Simulation summary

Formula & System & Functional & Remark & net spin within the atom's Voronoi cell [electrons] \\
\hline
monoclinic hafnium dioxide & nearest-neighbor Ba(Hf)–Vac(O) pair, charge +1, spin 1/2, on the O site with 3 Hf at a mean 2.08 Å, about C1 symmetry, nucleus: Hf with 7 O at 2.05 to 2.26 Å, 2.25 Å from the atom with the most spin & PBEsol on HSE06 geometries & this charge is never the stable one & -0.006 \\